crystal	case	theory	remark	result
gaseous CoBr(CO)	name: bromo(carbonyl)cobalt	G0W0@ωB97X-D3(BJ)//ωB97X-D3(BJ)	not checked against measurements	ionization energy of occupied level 7, counted from the highest, degenerate levels grouped 11.0 eV; ionization energy of occupied level 8, counted from the highest, degenerate levels grouped 11.4 eV; ionization energy of occupied level 9, counted from the highest, degenerate levels grouped 11.6 eV; ionization energy of occupied level 10, counted from the highest, degenerate levels grouped 11.9 eV; ionization energy of occupied level 11, counted from the highest, degenerate levels grouped 16.9 eV; ionization energy of occupied level 12, counted from the highest, degenerate levels grouped 17.0 eV
gaseous SF5	name: sulfur pentafluoride	G0W0@ωB97X-D3(BJ)//ωB97X-D3(BJ)	not checked against measurements	ionization energy of occupied level 7, counted from the highest, degenerate levels grouped 18.7 eV; ionization energy of occupied level 8, counted from the highest, degenerate levels grouped 18.9 eV; ionization energy of occupied level 9, counted from the highest, degenerate levels grouped 21.0 eV; ionization energy of occupied level 10, counted from the highest, degenerate levels grouped 21.6 eV; ionization energy of occupied level 11, counted from the highest, degenerate levels grouped 26.1 eV; ionization energy of occupied level 12, counted from the highest, degenerate levels grouped 37.9 eV
gaseous Ni(MeCp)(OH)	name: hydroxo(methylcyclopentadienyl)nickel	G0W0@ωB97X-D3(BJ)//ωB97X-D3(BJ)	not checked against measurements	ionization energy of occupied level 7, counted from the highest, degenerate levels grouped 10.4 eV; ionization energy of occupied level 8, counted from the highest, degenerate levels grouped 10.5 eV; ionization energy of occupied level 9, counted from the highest, degenerate levels grouped 10.8 eV; ionization energy of occupied level 10, counted from the highest, degenerate levels grouped 11.1 eV; ionization energy of occupied level 11, counted from the highest, degenerate levels grouped 12.7 eV; ionization energy of occupied level 12, counted from the highest, degenerate levels grouped 12.8 eV
gaseous GeClBr	name: bromochlorogermylene	G0W0@ωB97X-D3(BJ)//ωB97X-D3(BJ)	not checked against measurements	ionization energy of occupied level 7, counted from the highest, degenerate levels grouped 24.1 eV; ionization energy of occupied level 8, counted from the highest, degenerate levels grouped 25.3 eV